Simulation summary

| Formula | Symmetry | Theory | Density [g/cm³] | Energy above competing phases [meV/atom] | Cohesive energy [eV/atom] | States at Fermi level [per eV per atom] | observed |
|---|---|---|---|---|---|---|---|
| alpha-ZrSi | Pnma | r2SCAN | 5.61 | -102 | 6.15 | 0.22 | density 5.6 g/cm³ |